Simulation summary

SCAN+rVV10 run on cubic Ir4Li3NaSn4Ti4 in P-43m (remark: doubtful: it includes the strain energy of another functional's geometry) finished: energy of mixing from LiTiIrSn and NaTiIrSn in the F-43m structure = 6.463 meV/atom